First-principles data

[PBE+D3(BJ)] rutile stannic oxide [P42/mnm], -1% biaxial strain in the (001) plane: ΔE vs. the undeformed cell = 2.277 meV per atom, avg. in-plane stress (+ = tension) = -2.964 GPa
[PET-OMat-S (machine-learned potential)] C2Hf3N3SiZr3 [Cm], +1.6% biaxial strain in the (001) plane: ΔE vs. the undeformed cell = 7.774 meV per atom, avg. in-plane stress (+ = tension) = 5.650 GPa
[GGA-PBE] ordered Ba0.5Sr0.5TiO3 [Amm2], +3% uniaxial strain along [010], other dimensions held: ΔE vs. the undeformed cell = 8.366 meV per atom, uniaxial tensile stress (negative in compression) = 6.897 GPa
[PET-OMat-S (machine-learned potential)] magnesiochromite (magnesium chromite), -0.8% uniaxial strain along [111] (remark: not the ground state): ΔE vs. the undeformed cell = 0.524 meV per atom, uniaxial tensile stress (negative in compression) = -1.960 GPa
[GGA-PBE] rhombohedral germanium monotelluride, -2.4% biaxial strain in the (0001) plane: ΔE vs. the undeformed cell = 9.661 meV per atom, avg. in-plane stress (+ = tension) = -2.260 GPa
[MACE-MPA-0 (machine-learned potential)] AlAuNi2Sb2 [R3m], -3.6% biaxial strain in the (0001) plane: ΔE vs. the undeformed cell = 18.96 meV per atom, avg. in-plane stress (+ = tension) = -4.628 GPa
[PET-OMAD-S (machine-learned potential)] antimony sulfide (Sb2S3), sheet, -1.6% uniaxial strain along a shortest lattice vector: ΔE vs. the undeformed cell = 1.015 meV per atom, uniaxial stress as force per unit width (positive for tension) = -0.827 N/m
[PET-OMat-S (machine-learned potential)] AsBaFe2P [I4mm], +3.6% uniaxial strain along [110], other dimensions held: ΔE vs. the undeformed cell = 11.52 meV per atom, uniaxial tensile stress (negative in compression) = 5.028 GPa
[PET-OMAD-S (machine-learned potential)] Ge2Si3Sn [Imm2], -2.4% biaxial strain in the (001) plane: ΔE vs. the undeformed cell = 9.459 meV per atom, avg. in-plane stress (+ = tension) = -2.804 GPa
[DFT-LDA] ordered SrHf0.5Zr0.5O3 [I4/m], +0.8% biaxial strain in the (001) plane: ΔE vs. the undeformed cell = 1.706 meV per atom, avg. in-plane stress (+ = tension) = 2.536 GPa
[GGA-PBEsol] hexagonal lanthana, +3% uniaxial strain along [11-20]: ΔE vs. the undeformed cell = 3.956 meV per atom, uniaxial tensile stress (negative in compression) = 2.740 GPa
[r2SCAN+D3(BJ)] ordered WSe1.75Te0.25 [Pm], +1.6% biaxial strain in the (001) plane: ΔE vs. the undeformed cell = 7.309 meV per atom, avg. in-plane stress (+ = tension) = 3.439 GPa
[PET-OMat-S (machine-learned potential)] Cd4Mg3SeTe6 [Cm], -2% biaxial strain in the (001) plane: ΔE vs. the undeformed cell = 4.150 meV per atom, avg. in-plane stress (+ = tension) = -0.972 GPa
[MACE-MPA-0 (machine-learned potential)] ordered CuGa0.5Al0.5O2 [P-3m1], +1% biaxial strain in the (0001) plane: ΔE vs. the undeformed cell = 1.844 meV per atom, avg. in-plane stress (+ = tension) = 2.681 GPa
[PET-OMat-S (machine-learned potential)] cobalt (Co) [Fm-3m], -1.2% biaxial strain in the (001) plane: ΔE vs. the undeformed cell = 2.365 meV per atom, avg. in-plane stress (+ = tension) = -2.993 GPa
[EAM (force field)] Zr4CoAu [I422], +3.6% shear strain between [100] and [001]: ΔE vs. the undeformed cell = 2.782 meV per atom, shear component of the stress tensor = 1.219 GPa
[optB88-vdW] ordered In0.5Ga0.5Se0.5Te0.5 [P-3m1], -1% biaxial strain in the (0001) plane: ΔE vs. the undeformed cell = 1.474 meV per atom, avg. in-plane stress (+ = tension) = -0.716 GPa
[PBEsol+D3(BJ)] AlAs3Ga2 [Imm2], +1.6% uniaxial strain along [010]: ΔE vs. the undeformed cell = 1.938 meV per atom, uniaxial tensile stress (negative in compression) = 1.731 GPa
[GGA-PBE] OsRuAs4 [P2/m], -0.75% uniaxial strain along [001]: ΔE vs. the undeformed cell = 1.131 meV per atom, uniaxial tensile stress (negative in compression) = -2.698 GPa
[PET-OMat-S (machine-learned potential)] HfSi3Zr [Cc], -1.2% biaxial strain in the (001) plane: ΔE vs. the undeformed cell = 2.581 meV per atom, avg. in-plane stress (+ = tension) = -2.060 GPa
[SevenNet-0 (machine-learned potential)] aluminium tantalate (AlTaO4) [C2/m], -3% biaxial strain in the (001) plane, other dimensions held: ΔE vs. the undeformed cell = 31.32 meV per atom, avg. in-plane stress (+ = tension) = -14.86 GPa
[SevenNet-0 (machine-learned potential)] BeMgO2 [P3m1], +1% uniaxial strain along [1-100]: ΔE vs. the undeformed cell = 0.353 meV per atom, uniaxial tensile stress (negative in compression) = 1.138 GPa
[PET-OMAD-S (machine-learned potential)] MgCd7Se3Te5 [Cm], +1% uniaxial strain along [010], other dimensions held: ΔE vs. the undeformed cell = 0.605 meV per atom, uniaxial tensile stress (negative in compression) = 0.605 GPa
[GGA-PBEsol] AlInN3Sc [I4mm], +2% uniaxial strain along [110]: ΔE vs. the undeformed cell = 3.192 meV per atom, uniaxial tensile stress (negative in compression) = 4.711 GPa